Relaxed structures from a DFT study of Pt on Si's site near the interface of pseudomorphic Si0.75Ge0.25 on Si(001)

They can include metastable forms and reference structures, such as a clean host or a free molecule. Learned potentials proposed many of the starting structures, and made any amorphous part.

A periodic cell (Ge30PtSi209, charge -1, net moment 3 μB), relaxed in r2SCAN:
240
Lattice="12.174 0 0 0 12.174 0 0 0 32.9198" pbc="T T T"
Si 7.915 0.6 0.692
Si 11.563 1.854 0.697
Si 3.038 3.033 0.715
Si 6.68 4.287 0.694
Ge 10.344 5.476 0.717
Si 1.829 6.685 0.713
Si 5.47 7.926 0.71
Ge 9.121 9.135 0.718
Ge 0.628 10.31 0.695
Si 4.269 11.565 0.717
Ge 0.013 0.026 2.092
Si 3.66 1.216 2.084
Ge 7.31 2.444 2.088
Si 10.969 3.634 2.109
Si 2.408 4.851 2.067
Si 6.105 6.109 2.061
Si 9.749 7.309 2.123
Si 1.23 8.481 2.112
Si 4.856 9.739 2.091
Si 8.473 10.979 2.092
Ge 4.249 5.497 3.446
Si 7.91 6.711 3.443
Si 1.865 0.61 3.471
Si 5.469 1.798 3.467
Si 9.163 3.032 3.48
Si 0.604 4.275 3.465
Si 11.58 7.894 3.479
Si 3.04 9.136 3.471
Si 6.669 10.354 3.465
Ge 10.307 11.568 3.501
Si 6.088 0.004 4.845
Si 3.612 7.32 4.848
Si 7.292 8.518 4.795
Si 10.972 9.709 4.833
Si 2.465 10.974 4.831
Si 9.722 1.246 4.896
Ge 1.213 2.434 4.872
Ge 4.87 3.626 4.884
Ge 8.532 4.879 4.859
Si 0.005 6.078 4.861
Si 7.889 0.645 6.226
Si 1.822 6.683 6.232
Ge 5.479 7.886 6.213
Ge 9.131 9.084 6.206
Ge 0.618 10.364 6.227
Si 4.261 11.615 6.208
Si 11.538 1.824 6.272
Si 3.03 3.05 6.291
Si 6.707 4.255 6.27
Si 10.382 5.466 6.256
Si 12.172 0.024 7.645
Si 3.657 1.225 7.628
Si 7.303 2.44 7.628
Si 10.963 3.649 7.639
Si 2.43 4.878 7.631
Si 6.079 6.054 7.633
Si 9.718 7.252 7.62
Si 1.209 8.499 7.592
Ge 4.88 9.787 7.609
Ge 8.539 10.982 7.616
Si 1.831 0.624 8.992
Si 5.475 1.86 8.992
Si 9.132 3.031 8.997
Si 0.613 4.266 9.007
Si 4.261 5.447 8.999
Si 7.904 6.651 8.982
Ge 11.549 7.916 9.002
Ge 3.008 9.138 9.012
Si 6.712 10.362 9.003
Si 10.376 11.576 9.03
Ge 6.114 0.028 10.384
Si 9.73 1.214 10.374
Si 1.253 2.448 10.359
Si 4.865 3.648 10.396
Si 8.489 4.84 10.355
Si 0.023 6.08 10.384
Ge 3.66 7.266 10.424
Ge 7.312 8.51 10.376
Si 10.954 9.761 10.416
Si 2.38 10.985 10.381
Ge 11.59 1.801 11.749
Ge 10.32 5.508 11.736
Si 7.947 0.633 11.795
Si 3.034 3.064 11.766
Si 6.689 4.271 11.76
Si 1.807 6.658 11.799
Si 5.508 7.86 11.806
Si 9.136 9.156 11.781
Si 0.61 10.337 11.777
Ge 4.221 11.578 11.776
Si 7.305 2.458 13.131
Si 9.704 7.336 13.145
Si 1.254 8.519 13.128
Si 3.612 1.251 13.152
Ge 10.949 3.66 13.183
Si 2.471 4.872 13.163
Si 6.076 6.054 13.174
Ge 4.879 9.702 13.185
Si 8.527 10.97 13.154
Si 0.012 12.136 13.164
Si 1.827 0.584 14.52
Ge 5.468 1.838 14.542
Si 9.081 3.071 14.537
Si 0.658 4.267 14.507
Pt 4.264 5.48 14.525
Si 7.9 6.695 14.514
Ge 11.565 7.946 14.508
Si 10.353 11.556 14.517
Si 3.027 9.097 14.566
Si 6.731 10.349 14.55
Ge 9.717 1.222 15.907
Ge 1.234 2.434 15.913
Si 4.862 3.709 15.905
Si 8.503 4.888 15.905
Ge 0.027 6.071 15.925
Si 3.666 7.272 15.892
Si 7.308 8.509 15.898
Si 10.946 9.769 15.92
Si 2.43 10.948 15.896
Si 6.086 12.144 15.919
Si 7.878 0.594 17.3
Si 11.561 1.831 17.304
Si 3.089 3.05 17.291
Si 6.688 4.263 17.271
Si 10.326 5.466 17.281
Si 1.872 6.712 17.297
Si 5.47 7.919 17.258
Si 9.124 9.127 17.269
Si 0.608 10.357 17.272
Si 4.252 11.553 17.269
Si -0.001 -0.001 18.647
Si 3.658 1.208 18.642
Si 7.303 2.44 18.644
Si 2.446 4.87 18.645
Si 6.085 6.095 18.626
Si 9.738 7.303 18.636
Si 1.216 8.531 18.643
Si 4.87 9.737 18.638
Si 8.514 10.946 18.646
Si 10.949 3.655 18.653
Si 1.829 0.606 20.004
Si 5.48 1.825 20.004
Si 9.128 3.037 20.012
Si 0.613 4.266 19.999
Si 4.269 5.482 20.003
Si 7.908 6.699 19.995
Si 11.563 7.916 20
Si 3.044 9.134 20.001
Si 6.69 10.348 20.009
Si 10.344 11.56 20.003
Si 6.091 0.003 21.368
Si 9.741 1.212 21.369
Si 1.218 2.436 21.36
Si 4.871 3.654 21.364
Si 8.519 4.872 21.36
Si 0 6.09 21.361
Si 3.652 7.306 21.362
Si 7.301 8.52 21.365
Si 10.952 9.736 21.367
Si 2.435 10.956 21.368
Si 7.915 0.608 22.731
Si 11.568 1.824 22.725
Si 3.043 3.046 22.722
Si 6.696 4.261 22.726
Si 10.347 5.479 22.721
Si 1.826 6.698 22.724
Si 5.476 7.913 22.726
Si 9.126 9.13 22.728
Si 0.607 10.346 22.726
Si 4.262 11.568 22.726
Si 0.001 -0.001 24.088
Si 3.651 1.22 24.085
Si 7.306 2.435 24.088
Si 10.956 3.652 24.084
Si 2.433 4.871 24.085
Si 6.086 6.087 24.086
Si 9.739 7.303 24.086
Si 1.216 8.521 24.088
Si 4.87 9.741 24.086
Si 8.521 10.956 24.092
Si 1.826 0.611 25.448
Si 5.478 1.826 25.446
Si 9.131 3.043 25.448
Si 0.608 4.263 25.447
Si 4.26 5.478 25.446
Si 7.913 6.694 25.447
Si 11.563 7.912 25.449
Si 3.043 9.133 25.446
Si 6.694 10.347 25.45
Si 10.349 11.566 25.451
Si 6.084 0 26.809
Si 9.739 1.219 26.813
Si 1.217 2.438 26.809
Si 4.869 3.652 26.807
Si 8.52 4.867 26.81
Si 12.172 6.087 26.811
Si 3.651 7.305 26.805
Si 7.306 8.52 26.808
Si 10.957 9.739 26.811
Si 2.436 10.959 26.808
Si 7.909 0.609 28.17
Si 11.567 1.83 28.174
Si 3.045 3.046 28.17
Si 6.692 4.258 28.171
Si 10.345 5.475 28.171
Si 1.827 6.698 28.168
Si 5.478 7.91 28.164
Si 9.13 9.132 28.171
Si 0.611 10.349 28.169
Si 4.259 11.567 28.172
Si 0.004 0.002 29.53
Si 3.652 1.221 29.535
Si 7.298 2.432 29.535
Si 10.956 3.653 29.54
Si 2.437 4.873 29.529
Si 6.079 6.084 29.529
Si 9.734 7.301 29.528
Si 1.221 8.525 29.53
Si 4.872 9.735 29.524
Si 8.521 10.959 29.533
Si 1.827 0.61 30.896
Si 5.474 1.827 30.904
Si 9.124 3.04 30.895
Si 0.616 4.265 30.894
Si 4.256 5.48 30.9
Si 7.902 6.696 30.886
Si 11.564 7.909 30.88
Si 3.053 9.126 30.891
Si 6.691 10.349 30.89
Si 10.351 11.573 30.888
Si 8.495 4.866 32.242
Si 0.019 6.098 32.249
Si 7.276 8.515 32.246
Si 10.953 9.736 32.225
Si 2.472 10.961 32.243
Si 9.742 1.218 32.263
Si 1.22 2.438 32.258
Si 4.857 3.654 32.267
Si 3.65 7.305 32.27
Si 6.086 12.171 32.261

A periodic cell (Ge30PtSi209, charge -1, net moment 1 μB), relaxed in r2SCAN:
240
Lattice="12.174 0 0 0 12.174 0 0 0 32.9198" pbc="T T T"
Si 7.927 0.601 0.691
Si 11.572 1.861 0.694
Si 3.047 3.038 0.71
Si 6.69 4.291 0.693
Ge 10.355 5.485 0.717
Si 1.841 6.692 0.712
Si 5.479 7.927 0.709
Ge 9.131 9.138 0.719
Ge 0.639 10.315 0.693
Si 4.281 11.566 0.714
Ge 0.027 0.034 2.085
Si 3.678 1.221 2.073
Ge 7.328 2.45 2.082
Si 10.99 3.646 2.103
Si 2.426 4.859 2.061
Si 6.123 6.114 2.06
Si 9.769 7.318 2.126
Si 1.249 8.49 2.111
Si 4.872 9.742 2.088
Si 8.49 10.983 2.093
Ge 4.267 5.503 3.441
Si 7.929 6.717 3.442
Si 1.884 0.618 3.455
Si 5.487 1.804 3.455
Si 9.185 3.046 3.468
Si 0.628 4.287 3.459
Si 11.604 7.905 3.481
Si 3.059 9.147 3.473
Si 6.686 10.356 3.46
Ge 10.329 11.573 3.499
Si 6.101 0.008 4.831
Si 3.637 7.327 4.842
Si 7.32 8.526 4.795
Si 11.008 9.721 4.838
Si 2.485 10.994 4.824
Si 9.752 1.264 4.877
Ge 1.253 2.444 4.854
Ge 4.898 3.632 4.873
Ge 8.559 4.887 4.855
Si 0.036 6.09 4.859
Si 7.91 0.663 6.186
Si 11.583 1.83 6.241
Si 10.415 5.472 6.247
Si 1.856 6.691 6.234
Ge 5.502 7.899 6.206
Ge 9.166 9.091 6.201
Ge 0.658 10.376 6.24
Si 4.272 11.645 6.204
Si 3.066 3.056 6.285
Si 6.731 4.264 6.261
Si 0.042 0.053 7.641
Si 3.69 1.251 7.649
Si 7.321 2.438 7.604
Si 11.02 3.645 7.606
Si 2.475 4.883 7.625
Si 6.109 6.068 7.623
Si 9.763 7.259 7.615
Si 1.262 8.506 7.603
Ge 4.883 9.808 7.583
Ge 8.581 11.018 7.573
Si 9.185 2.988 8.92
Si 6.725 10.44 8.918
Si 1.863 0.647 9.018
Si 5.51 1.906 9.019
Si 0.664 4.255 8.99
Si 4.3 5.465 9.004
Si 7.939 6.665 8.96
Ge 11.602 7.913 9.004
Ge 3.059 9.138 9.045
Si 10.409 11.598 9.001
Si 8.573 4.792 10.245
Ge 7.325 8.606 10.255
Ge 6.129 0.048 10.377
Si 9.759 1.215 10.367
Si 1.307 2.478 10.397
Si 4.921 3.712 10.442
Si 0.126 6.072 10.368
Si 10.991 9.784 10.373
Si 2.397 10.988 10.395
Ge 3.729 7.258 10.473
Ge 10.389 5.467 11.627
Si 6.836 4.308 11.738
Si 9.136 9.209 11.675
Si 7.963 0.639 11.79
Ge 11.61 1.813 11.755
Si 3.082 3.131 11.825
Si 5.63 7.921 11.786
Si 0.61 10.335 11.78
Ge 4.238 11.588 11.778
Si 1.866 6.632 11.852
Si 7.06 6.388 12.862
Si 9.437 7.242 12.878
Si 7.336 2.47 13.133
Si 1.12 8.467 13.129
Si 8.501 10.947 13.142
Si 3.624 1.263 13.158
Ge 10.978 3.686 13.182
Ge 4.835 9.69 13.19
Si -0.001 12.131 13.169
Si 2.646 4.94 13.311
Ge 11.301 7.85 14.441
Si 1.822 0.585 14.518
Ge 5.484 1.841 14.547
Si 0.701 4.29 14.497
Si 10.321 11.542 14.513
Si 9.09 3.095 14.55
Pt 4.58 5.589 14.605
Si 2.938 9.068 14.556
Si 6.695 10.311 14.561
Si 6.823 6.324 15.128
Ge 9.695 1.218 15.907
Ge 1.212 2.435 15.909
Si 4.91 3.712 15.934
Ge 12.113 6.056 15.903
Si 3.665 7.291 15.911
Si 10.861 9.717 15.892
Si 2.395 10.934 15.893
Si 6.072 12.127 15.926
Si 8.397 4.812 16.005
Si 7.175 8.491 15.986
Si 0.55 10.323 17.239
Si 7.86 0.573 17.316
Si 11.539 1.821 17.303
Si 3.072 3.071 17.269
Si 10.259 5.452 17.294
Si 1.819 6.702 17.257
Si 9.06 9.083 17.278
Si 4.219 11.55 17.273
Si 6.665 4.144 17.42
Si 5.364 7.992 17.385
Si 3.635 1.22 18.627
Si 2.402 4.873 18.634
Si 1.191 8.52 18.626
Si 12.137 12.147 18.631
Si 10.907 3.638 18.656
Si 6.043 6.084 18.651
Si 9.7 7.285 18.657
Si 4.798 9.792 18.736
Si 8.48 10.918 18.652
Si 7.279 2.347 18.753
Si 1.799 0.598 19.985
Si 0.577 4.255 19.996
Si 4.222 5.476 20.014
Si 7.868 6.685 20.016
Si 11.541 7.902 19.995
Si 2.974 9.143 20.044
Si 6.664 10.355 20.047
Si 10.315 11.543 20.004
Si 5.429 1.78 20.058
Si 9.117 3.01 20.051
Si 9.729 1.188 21.393
Si 1.189 2.424 21.354
Si 4.835 3.645 21.375
Si 8.493 4.859 21.376
Si 12.15 6.08 21.363
Si 3.616 7.302 21.376
Si 7.274 8.512 21.383
Si 10.932 9.724 21.368
Si 2.388 10.967 21.392
Si 6.058 12.156 21.424
Si 11.555 1.811 22.739
Si 3.011 3.033 22.729
Si 6.668 4.251 22.734
Si 10.325 5.473 22.728
Si 1.796 6.689 22.735
Si 5.446 7.906 22.737
Si 9.107 9.122 22.734
Si 0.57 10.349 22.745
Si 7.897 0.603 22.755
Si 4.224 11.547 22.757
Si 3.629 1.214 24.099
Si 7.289 2.434 24.102
Si 10.941 3.647 24.089
Si 2.41 4.862 24.092
Si 6.065 6.08 24.093
Si 9.723 7.297 24.094
Si 1.195 8.518 24.095
Si 4.844 9.725 24.108
Si 8.507 10.947 24.104
Si 12.154 12.17 24.112
Si 1.811 0.605 25.464
Si 5.461 1.821 25.455
Si 9.118 3.042 25.456
Si 0.59 4.257 25.456
Si 4.241 5.47 25.451
Si 7.897 6.689 25.452
Si 11.547 7.909 25.457
Si 3.021 9.12 25.462
Si 6.678 10.34 25.458
Si 10.329 11.564 25.468
Si 9.727 1.22 26.823
Si 1.206 2.435 26.82
Si 4.858 3.648 26.813
Si 8.511 4.867 26.816
Si 12.162 6.085 26.817
Si 3.639 7.296 26.814
Si 7.296 8.516 26.815
Si 10.948 9.737 26.82
Si 2.427 10.954 26.819
Si 6.075 12.17 26.815
Si 7.9 0.608 28.177
Si 11.558 1.829 28.181
Si 3.037 3.043 28.176
Si 6.685 4.256 28.175
Si 10.337 5.475 28.176
Si 1.818 6.693 28.176
Si 5.47 7.906 28.168
Si 9.122 9.13 28.177
Si 0.603 10.347 28.176
Si 4.253 11.563 28.179
Si 0.003 0.002 29.535
Si 3.652 1.22 29.539
Si 7.296 2.434 29.539
Si 10.954 3.656 29.545
Si 2.434 4.872 29.535
Si 6.078 6.084 29.533
Si 9.733 7.302 29.533
Si 1.221 8.524 29.535
Si 4.873 9.733 29.528
Si 8.52 10.96 29.537
Si 1.829 0.611 30.898
Si 5.475 1.828 30.907
Si 9.124 3.042 30.898
Si 0.616 4.267 30.897
Si 4.257 5.481 30.901
Si 7.904 6.697 30.889
Si 11.565 7.911 30.883
Si 3.056 9.126 30.892
Si 6.694 10.348 30.892
Si 10.352 11.574 30.891
Si 8.504 4.871 32.244
Si 0.028 6.104 32.25
Si 7.284 8.518 32.248
Si 10.96 9.739 32.227
Si 2.481 10.963 32.243
Si 9.749 1.222 32.262
Si 1.226 2.441 32.257
Si 4.865 3.658 32.267
Si 3.659 7.307 32.269
Si 6.097 12.172 32.261

A periodic cell (Ge30PtSi209, charge -4), relaxed in r2SCAN:
240
Lattice="12.174 0 0 0 12.174 0 0 0 32.9198" pbc="T T T"
Si 7.914 0.599 0.689
Si 11.561 1.857 0.695
Si 3.036 3.033 0.714
Si 6.676 4.287 0.693
Ge 10.341 5.475 0.719
Si 1.826 6.684 0.714
Si 5.467 7.925 0.71
Ge 9.118 9.134 0.716
Ge 0.626 10.308 0.693
Si 4.266 11.566 0.715
Ge 0.01 0.027 2.089
Si 3.66 1.215 2.08
Ge 7.308 2.442 2.086
Si 10.967 3.633 2.111
Si 2.404 4.85 2.066
Si 6.1 6.107 2.059
Si 9.743 7.309 2.126
Si 1.225 8.478 2.114
Si 4.848 9.739 2.087
Si 8.468 10.977 2.09
Ge 4.245 5.497 3.445
Si 7.903 6.71 3.442
Si 1.867 0.608 3.464
Si 5.467 1.799 3.464
Si 9.162 3.029 3.481
Si 0.601 4.276 3.465
Si 11.574 7.894 3.481
Si 3.034 9.135 3.471
Si 6.662 10.355 3.458
Ge 10.303 11.568 3.497
Si 6.084 0.002 4.841
Si 3.605 7.319 4.848
Si 7.281 8.52 4.786
Si 10.967 9.71 4.83
Si 2.462 10.972 4.826
Si 9.718 1.24 4.895
Ge 1.215 2.429 4.864
Ge 4.867 3.624 4.884
Ge 8.526 4.876 4.857
Si 12.173 6.078 4.861
Si 7.884 0.637 6.226
Si 1.816 6.684 6.233
Ge 5.474 7.886 6.213
Ge 9.117 9.092 6.192
Ge 0.616 10.365 6.225
Si 4.257 11.614 6.203
Si 11.543 1.814 6.261
Si 3.028 3.046 6.29
Si 6.703 4.251 6.273
Si 10.376 5.465 6.255
Si -0.001 0.022 7.65
Si 3.652 1.218 7.624
Si 7.301 2.431 7.625
Si 10.971 3.637 7.618
Si 2.425 4.876 7.627
Si 6.073 6.051 7.632
Si 9.695 7.261 7.6
Si 1.205 8.502 7.592
Ge 4.877 9.789 7.608
Ge 8.528 10.976 7.627
Si 1.829 0.63 8.999
Si 5.471 1.844 8.986
Si 9.15 3.014 8.972
Si 0.606 4.263 8.998
Si 4.255 5.444 8.994
Si 7.9 6.651 8.977
Ge 11.519 7.932 8.974
Ge 3.005 9.149 9.013
Si 6.704 10.345 9.02
Si 10.372 11.574 9.033
Si 8.519 4.823 10.31
Si 12.152 6.093 10.335
Ge 6.107 0.017 10.396
Si 9.736 1.213 10.379
Si 1.267 2.461 10.368
Si 4.868 3.636 10.38
Ge 3.645 7.269 10.414
Ge 7.282 8.483 10.403
Si 10.941 9.758 10.42
Si 2.38 10.994 10.395
Si 6.741 4.226 11.688
Ge 10.314 5.505 11.729
Si 1.738 6.695 11.725
Si 7.952 0.619 11.799
Ge 11.598 1.814 11.754
Si 3.038 3.123 11.778
Si 5.487 7.782 11.839
Si 9.123 9.141 11.787
Si 0.6 10.346 11.782
Ge 4.218 11.577 11.811
Si 7.324 2.45 13.125
Si 2.507 5.019 13.101
Si 6.042 5.886 13.14
Si 1.235 8.521 13.122
Si 3.628 1.294 13.165
Ge 10.983 3.679 13.194
Si 9.672 7.317 13.153
Ge 4.856 9.655 13.204
Si 8.519 10.954 13.161
Si 0.017 12.148 13.171
Si 1.841 0.597 14.523
Si 9.1 3.077 14.531
Si 0.722 4.327 14.479
Pt 4.253 5.486 14.54
Si 7.846 6.638 14.493
Ge 11.544 7.94 14.504
Si 10.352 11.555 14.516
Ge 5.484 1.901 14.572
Si 3.003 9.041 14.598
Si 6.716 10.334 14.557
Ge 9.732 1.228 15.906
Ge 1.277 2.478 15.896
Si 8.512 4.878 15.918
Ge 0.03 6.081 15.935
Si 3.562 7.183 15.948
Si 7.267 8.466 15.886
Si 10.932 9.763 15.919
Si 2.433 10.938 15.887
Si 6.084 12.155 15.91
Si 4.981 3.819 15.951
Si 5.418 7.881 17.248
Si 7.888 0.587 17.297
Si 11.592 1.856 17.287
Si 3.148 3.103 17.27
Si 10.332 5.466 17.282
Si 9.098 9.104 17.253
Si 0.6 10.366 17.27
Si 4.253 11.555 17.266
Si 6.759 4.232 17.35
Si 1.811 6.752 17.375
Si 0.006 0.016 18.636
Si 3.667 1.23 18.621
Si 6.094 6.091 18.639
Si 9.734 7.302 18.637
Si 4.869 9.726 18.626
Si 8.513 10.932 18.635
Si 7.345 2.408 18.689
Si 10.959 3.657 18.655
Si 2.443 4.879 18.655
Si 1.179 8.567 18.69
Si 1.843 0.615 19.993
Si 5.485 1.819 20.009
Si 9.159 3.025 20.038
Si 0.619 4.264 20.009
Si 4.272 5.484 20.009
Si 7.91 6.703 20.006
Si 11.537 7.93 20.026
Si 3.044 9.145 20.007
Si 6.685 10.345 20.003
Si 10.348 11.561 19.992
Si 9.758 1.201 21.384
Si 1.222 2.432 21.365
Si 4.875 3.652 21.365
Si 8.525 4.87 21.365
Si -0.001 6.092 21.365
Si 3.652 7.31 21.364
Si 7.303 8.526 21.37
Si 10.94 9.749 21.381
Si 2.441 10.967 21.368
Si 6.091 12.171 21.371
Si 7.917 0.607 22.732
Si 11.582 1.815 22.737
Si 3.048 3.045 22.724
Si 6.7 4.261 22.727
Si 10.35 5.479 22.727
Si 1.827 6.7 22.725
Si 5.476 7.916 22.728
Si 9.118 9.142 22.74
Si 0.611 10.351 22.725
Si 4.265 11.569 22.732
Si 3.656 1.221 24.09
Si 7.309 2.436 24.089
Si 10.96 3.649 24.087
Si 2.435 4.87 24.084
Si 6.087 6.088 24.086
Si 9.738 7.306 24.088
Si 1.216 8.523 24.088
Si 4.869 9.74 24.09
Si 8.516 10.961 24.103
Si 0.009 12.168 24.099
Si 5.482 1.828 25.45
Si 9.134 3.043 25.45
Si 0.611 4.262 25.448
Si 4.261 5.479 25.446
Si 7.913 6.695 25.449
Si 11.565 7.915 25.45
Si 3.043 9.133 25.449
Si 1.833 0.61 25.456
Si 6.691 10.349 25.458
Si 10.35 11.567 25.456
Si 6.083 0.001 26.815
Si 9.741 1.219 26.815
Si 1.219 2.438 26.811
Si 4.87 3.652 26.808
Si 8.52 4.866 26.809
Si 12.172 6.087 26.809
Si 3.651 7.304 26.806
Si 7.305 8.52 26.812
Si 10.957 9.739 26.813
Si 2.437 10.957 26.813
Si 7.911 0.609 28.172
Si 11.567 1.832 28.174
Si 3.046 3.047 28.171
Si 6.693 4.258 28.171
Si 10.346 5.475 28.169
Si 1.826 6.699 28.169
Si 5.478 7.909 28.167
Si 9.13 9.131 28.174
Si 0.61 10.35 28.171
Si 4.259 11.567 28.178
Si 0.003 0.003 29.532
Si 3.65 1.222 29.537
Si 7.298 2.432 29.535
Si 10.955 3.654 29.541
Si 2.435 4.874 29.53
Si 6.078 6.082 29.531
Si 9.733 7.299 29.529
Si 1.219 8.524 29.532
Si 4.871 9.734 29.527
Si 8.52 10.959 29.535
Si 1.826 0.612 30.897
Si 5.474 1.828 30.904
Si 9.123 3.041 30.896
Si 0.614 4.266 30.895
Si 4.255 5.48 30.902
Si 7.902 6.696 30.887
Si 11.562 7.907 30.881
Si 3.05 9.125 30.893
Si 6.691 10.349 30.891
Si 10.35 11.575 30.89
Si 8.491 4.866 32.242
Si 0.017 6.096 32.249
Si 7.273 8.513 32.244
Si 10.95 9.734 32.221
Si 2.469 10.961 32.241
Si 9.741 1.219 32.261
Si 1.217 2.439 32.257
Si 4.855 3.652 32.267
Si 3.646 7.303 32.27
Si 6.085 12.17 32.259
